Computed values

| formula | space group | case | method | result |
|---|---|---|---|---|
| cubic AlNiCo2 | Fm-3m, No. 225 | uniaxially strained by +1.6% along [111], zero transverse strain | DFT (PBEsol) | average nearest-neighbour interatomic distance 2.422 Å; shortest Co–neighbor distance in the first coordination shell 2.422 Å; maximum distance from Co to its first-shell neighbors 2.457 Å |
| cubic LiNi4Sc | F-43m, No. 216 | at the lattice parameters of ScNi4Cu | DFT (PBEsol) | average nearest-neighbour interatomic distance 2.471 Å; mean distance between the lithium site and the 16 closest atoms 2.775 Å |
| tetragonal Cr2Ta3 | I4/mmm, No. 139 | at the lattice parameters of V3Cr2 | DFT (r2SCAN) | average nearest-neighbour interatomic distance 2.482 Å; average first-shell bond length around the Ta site 2.670 Å |
| cubic Al2In6O | Fm-3m, No. 225 | at the lattice parameters of Sc6Al2O | DFT (PBEsol) | average nearest-neighbour interatomic distance 2.433 Å; average first-shell bond length around the In site 2.244 Å |
| hexagonal BiInAuNi3 | P-6m2, No. 187 | at the lattice parameters of Ni3CuInBi | DFT (r2SCAN) | average nearest-neighbour interatomic distance 2.507 Å; mean distance between the gold site and the 11 closest atoms 2.763 Å |
| orthorhombic gallium vanadate | Pnc2, No. 30 | at the lattice parameters of GaNbO4 | DFT (r2SCAN) | average nearest-neighbour interatomic distance 1.830 Å; mean distance between the vanadium site and the 6 closest atoms 1.958 Å |
| Cu2NiO2 | C2/c | spins up-up-down-down | DFT (PBEsol) | average nearest-neighbour interatomic distance 1.849 Å |
| hexagonal AlVO3 | P63/mmc, No. 194 | udud magnetic order | DFT (PBEsol) | average nearest-neighbour interatomic distance 1.889 Å |